Computed values

At the r²SCAN+rVV10 level, a freestanding (110)-oriented monoclinic HfO2 (P21/c) thin film with a thickness of 8 cation layers (each surface carrying 1 added H2O per 38 Å²) (remark: not checked against measurements) shows a percentage change from bulk in the separation of cation layers 1 and 2 (labelled from the surface inwards, mean of upper and lower faces) of -11.1 %, a percentage change from bulk in the separation of cation layers 2 and 3 (labelled from the surface inwards, mean of upper and lower faces) of 4.7 %, a percentage change from bulk in the separation of cation layers 3 and 4 (labelled from the surface inwards, mean of upper and lower faces) of -3.1 % and a percentage change from bulk in the separation of cation layers 4 and 5 (labelled from the surface inwards, mean of upper and lower faces) of 1.9 %. According to r²SCAN+rVV10, a free-standing (010) slab of polar orthorhombic (Pca21) ZrO2 with 6 cation layers (polar axis along c, under -3% biaxial strain, clean surfaces) (remark: this method missed its lab check) has a cation layer 1–2 spacing change vs. bulk (layer 1 on the higher-E_vac side) of 11.3 %, a cation layer 2–3 spacing change vs. bulk (layer 1 on the higher-E_vac side) of 0.4 %, a cation layer 3–4 spacing change vs. bulk (layer 1 on the higher-E_vac side) of -0.2 %, a cation layer 4–5 spacing change vs. bulk (layer 1 on the higher-E_vac side) of 0.0 % and a cation layer 5–6 spacing change vs. bulk (layer 1 on the higher-E_vac side) of 9.7 %. At the r²SCAN+rVV10 level, a T-phase (P42/nmc) Hf0.5Zr0.5O2 (001) film with 6 layers of metal ions and vacuum on both sides (indices based on a 3.6 × 3.6 × 5.2 Å unit cell, layered Hf/Zr ordering, 1 adsorbed NH3 per face, 26 Å² surface cell) (remark: not checked against measurements; the film left that phase as it relaxed, and what it became depends on the search) shows a percentage change from bulk in the separation of cation layers 1 and 2 (labelled from the surface inwards, mean of upper and lower faces) of 3.2 %, a percentage change from bulk in the separation of cation layers 2 and 3 (labelled from the surface inwards, mean of upper and lower faces) of 3.6 % and a percentage change from bulk in the separation of cation layers 3 and 4 (labelled from the surface inwards, mean of upper and lower faces) of 2.9 %.